First-principles data

Q: What does HSE06-D3//r2SCAN+rVV10 give for HNEt2 adsorbed on a free monolayer of MoS2 (coverage 0.72 per nm², intact) (remark: not checked against measurements)?
A: The E_slab+ads − E_slab − E_ads,free is -0.59 eV.

Task: estimate the hybrid DFT (HSE06) result for Pd_W point defect in suspended monolayer 2H-WS₂ (remark: a hybrid suits the metal reservoir poorly; not checked against measurements).
Answer: charge-neutral formation energy from face-centered cubic palladium and body-centered cubic tungsten 5.14 eV

Task: estimate the PBEsol on r2SCAN geometries result for diffusion of interstitial ruthenium in Ta₂AlC in P6₃/mmc (remark: not checked against measurements).
Answer: migration energy in the (001) plane 0.44 eV, upper limit on the migration energy for diffusion in all three dimensions 8.79 eV and dissolution energy of Ru at the rate-limiting saddle point (reference: bulk ruthenium) 1.92 eV

Task: estimate the r2SCAN+rVV10 result for a substrate-free Hf₀.₅Zr₀.₅O₂ film 6 cation layers thick, cut parallel to the (100) plane of the monoclinic P21/c crystal (Hf and Zr in alternate planes, at +1.5% biaxial strain, bare) (remark: not checked against measurements; the k-mesh can miss a band edge).
Answer: average bulk-based EA of the two surfaces 3.67 eV

Task: estimate the RPBE//rev-vdW-DF2 result for the step in which adsorbed W(CH₃)₂ and adsorbed H react to give adsorbed W(CH₃) and adsorbed CH₄ on W(110).
Answer: energy barrier measured from the isolated adsorbed reactants 1.76 eV

Q: What does r2SCAN+rVV10 give for a parallel bilayer of ZrSe2 on GaSe in AbbA BcA stacking (sites lettered from the bottom, anions in capitals, strained to a common lattice) (remark: not checked against measurements)?
A: The E_v(Γ) vs. top-surface vacuum level is -5.956 eV, the VBM weight on layer 1 from the bottom is 0.00 %, the VBM weight on layer 2 from the bottom is 100 %, the conduction band minimum at M relative to the top vacuum level is -5.200 eV, the projected weight of the lowest-energy conduction band state on layer 1 from the bottom is 1 % and the projected weight of the lowest-energy conduction band state on layer 2 from the bottom is 99 %.

Task: estimate the DFT (r2SCAN) result for a nitrogen interstitial in monoclinic hafnium oxide in P2₁/c (net spin 0 μB at charge +1 and 1 μB at charge 0, in a metastable form at charge +1) (remark: a lower electronic state was found; one vibration describes it poorly; the host also self-traps holes; such barriers missed their lab check, and real ones can be far lower).
Answer: classical hole capture barrier at charge 0 from the configuration coordinate diagram 0.01 eV

Q: What does harmonic transition-state theory on RPBE//rev-vdW-DF2 give for the reaction CH2N* → HCN* + H* on N-terminated ε-TaN(10-11)?
A: The decadic logarithm of the forward rate coefficient in s⁻¹ at 200 °C is 7.7, the decadic logarithm of the forward rate coefficient in s⁻¹ at 300 °C is 8.7, the decadic logarithm of the forward rate coefficient in s⁻¹ at 400 °C is 9.5 and the log10 k_b (s⁻¹ per site, unit coverages) at 300 °C is 2.0.

Q: What does ωB97X-D3(BJ) give for gaseous TaMe5⁻ (doublet, anion of: pentamethyltantalum)?
A: The net atomic charge of tantalum in the Hirshfeld scheme is 0.52 e, the least positive Hirshfeld group charge among the methyl ligands is -0.34 e, the Hirshfeld charge per methyl ligand (most positive value) is -0.25 e, the Hirshfeld spin density on Ta is 0.80, the minimum Hirshfeld spin population on a single methyl ligand is 0.03 and the highest spin population of a single coordinated methyl group from Hirshfeld analysis is 0.05.

Q: What does DD-PBE0 + transition-state theory with r2SCAN prefactors give for interstitial H in a non-crystalline In-Ga-Zn mixed oxide (In:Ga:Zn = 1:2:1 by moles of metal) (171-atom sample no. 4) (remark: a learned potential made the glass; the activation energy is too high, to judge by measurements)?
A: The log10 D (cm²/s) at 100 °C, q = +1 is -20.1, the log10 D (cm²/s) at 200 °C, q = +1 is -16.2, the log10 D (cm²/s) at 300 °C, q = +1 is -13.6 and the log10 D (cm²/s) at 400 °C, q = +1 is -11.9.

Q: What does r2SCAN (VASP) give for Se_P at the (110) APB in gallium phosphide in F4̄3m (after sliding sideways from the ideal structure, charge +1)?
A: The selenium Bader net charge at the nearest site to the fault plane is -0.6 e, the closest selenium–phosphorus contact at the position nearest the plane of the fault is 2.330 Å, the off-site shift Δr(Se) at the site closest to the fault is 0.01 Å, the Q_Bader(Se), far from the fault is -0.7 e, the d_min(Se–Ga) far from the fault is 2.528 Å and the distance of the Se atom from its ideal site in the bulk-like region far from the fault is 0.00 Å.

Q: What does RPBE//r2SCAN+rVV10 give for the reaction O-Hf(NMe2)3* + H2O → O-Hf(NMe2)2(OH)* + HNMe2 (co-reactant's ligand exchange; following O-H* + Hf(NMe2)4 → O-Hf(NMe2)3* + HNMe2; the grafted Hf is bonded to two O and one OH of the surface) on monoclinic ZrO₂(001) with a bridging hydroxyl coverage of 7.5 OH/nm² (1.07 nm² cell) (remark: not checked against measurements)?
A: The adsorption energy before reaction (negative if bound) is -0.13 eV, the reaction energy ΔE, separated reactants → separated products is -0.79 eV, the best-site reaction energy including product desorption, from separated reactants to separated products (best of the sites found) is -1.76 eV, the reaction energy from separated reactants to adsorbed products, before desorption is -0.45 eV and the ΔE_des of the gaseous product is -0.34 eV.

Task: estimate the r2SCAN+rVV10 result for a two-dimensional SnTe monolayer with the SnS-type lattice (uniform polarization reversal at fixed lattice) (remark: not checked against measurements).
Answer: transition barrier between opposite polarization states 10.71 meV per 4-atom cell

Task: estimate the rev-vdW-DF2//r2SCAN+rVV10 result for the reaction CoCp(CO)2 → CoCp(CO)2* (between the inhibitors; CoCp(CO)2 = dicarbonyl(cyclopentadienyl)cobalt) at a full inhibitor layer of (dimethylamino)trimethylsilane (bound by SiMe3(NMe2) → SiC5H14N* + ½ H2; 1.9 per nm²) on bare Ru(0001) (1.57 nm² cell) (remark: not checked against measurements; the inhibitors move aside, over an unknown barrier; the top may be a constrained point on the way into the layer).
Answer: transition-state level, with the zero of energy at the separated reactants 0.69 eV and reaction barrier from the adsorbed state 1.02 eV

Q: What does HSE06-D3(BJ)//r2SCAN+rVV10 give for the reaction O-[C5H15N2Si]* + Ru(EtCp)2 → O-Ru(EtCp)* + [C5H15N2Si]EtCp (Ru(EtCp)2 = bis(ethylcyclopentadienyl)ruthenium) at a full inhibitor layer of tris(dimethylamino)(methyl)silane (bound by SiMe(NMe2)3 + H* → SiC5H15N2* + C2H7N; 1.4 per nm²), less one molecule per cell, on a-SiO₂ with a surface OH coverage of 4.1 per nm² (1.45 nm² cell) (remark: not checked against measurements; from a constrained structure, not a true saddle; one patch of a glass that a learned potential made; the slab has a lower form)?
A: The transition-state level, with the zero of energy at the separated reactants is 4.29 eV and the reaction barrier from the adsorbed state is 5.54 eV.

Task: estimate the ωB97M-V/SMD//B3LYP-D4 with no outer waters result for the aqueous-phase complexation reaction Ti(OH)₄(H₂O)₂ + C₂H₈O₇P₂ ⇌ TiO(C₂H₆O₇P₂)(H₂O)₃ + 2 H₂O (ligand, in any protonation state: 1-hydroxyethane-1,1-diphosphonate) (remark: not checked against measurements, and ωB97M-V/SMD's mean absolute error on binding constants is 8.1 log units).
Answer: log_10 K (25 °C) 18.3 and standard Gibbs free energy change for the reaction at 25 °C -104.3 kJ mol⁻¹